bare α-Al2O3 (0001) substrate, surface Al atom (bonded to 3 O, and to F of the adsorbate; 0.2 Å above the adsorbate-free surface's top heavy atom) beside intact adsorbed octafluorocyclobutane, surface concentration Γ = 0.73 nm⁻² by PBEsol ΔSCF on r²SCAN+rVV10 geometries (remark: its lab check passed, but had no case like this) => Al 2p3/2 binding energy shift relative to the substrate peak 0.46 eV